Within PET-MAD-S 1.6 (machine-learned potential), Na2SrPbS4 (I-42m) is found to have a lowest optical phonon at the zone centre (negative if imaginary) of 58.47 cm⁻¹.
AlAs4Ga3 (P3m1) (+3.6% uniaxial strain along [0001], other dimensions held) was studied in SevenNet-0+D3(BJ) (machine-learned potential), where its lowest optical phonon at the zone centre (negative if imaginary) equals 48.94 cm⁻¹.
Ge3N8Si3 (C2) was studied in PET-OMat-S (machine-learned potential), where its lowest optical phonon at the zone centre (negative if imaginary) equals 180.8 cm⁻¹.
SrTiO3 (strontium titanium oxide) (P4mm) was studied in DFT (PBEsol) (remark: doubtful), where its lowest optical phonon at the zone centre (negative if imaginary) equals -26.14 cm⁻¹ and its birefringence (extraordinary less ordinary index) equals -0.030. Experiment gives SrTiO3 (phase not stated) a size of the birefringence of 0.0024 (single crystal, fully 18O-substituted, approximate low-temperature maximum, under 1.40 kV/cm along [110], rotating analyzer).
Within MACE-MPA-0 (machine-learned potential), O2STiY (P4/mmm) is found to have a lowest optical phonon at the zone centre (negative if imaginary) of -252.6 cm⁻¹.
Within DFT (PBEsol), In2O3 (indium sesquioxide) (P-4m2) (on the lattice of Gd2O3) is found to have a lowest optical phonon at the zone centre (negative if imaginary) of -140.1 cm⁻¹.
Within EAM (force field), TiAl2 (Fm-3m) (on the lattice of PtAl2) is found to have a lowest optical phonon at the zone centre (negative if imaginary) of 274.5 cm⁻¹.
BaO6PbZr2 (Pmm2) was studied in SevenNet-l3i5 (machine-learned potential), where its lowest optical phonon at the zone centre (negative if imaginary) equals 47.95 cm⁻¹.
Within DFT (r2SCAN), cubic thorium oxide (+2% biaxial strain in the (001) plane) is found to have a lowest optical phonon at the zone centre (negative if imaginary) of 243.9 cm⁻¹, a mean electronic relative permittivity of 4.502, a long-wavelength refractive index (mean over directions) of 2.122 and a birefringence (extraordinary less ordinary index) of -0.033. Measurements on unstrained ThO2 (Fm-3m) find an electronic permittivity of 4.3 (square of refractive index above lattice frequencies). Measurements on unstrained ThO2 (thorianite, fluorite type, Fm-3m) find a refractive index of 2.2 (at 589 nm, natural mineral, index varies).
Within PBE+D3(BJ), Ga3InSe2Te2 (P3m1) (-1% uniaxial strain along [0001]) is found to have a lowest optical phonon at the zone centre (negative if imaginary) of 21.79 cm⁻¹.
wurtzite InSb (P63mc) (-1.5% uniaxial strain along [1-100]) was studied in DFT (PBEsol) (remark: doubtful: differences from other cells or methods may come from unequal k-meshes, smearings or other settings), where its lowest optical phonon at the zone centre (negative if imaginary) equals 27.71 cm⁻¹.
SnSi5 (Imm2) (-1% biaxial strain in the (001) plane) was studied in DFT (PBEsol), where its lowest optical phonon at the zone centre (negative if imaginary) equals 80.97 cm⁻¹.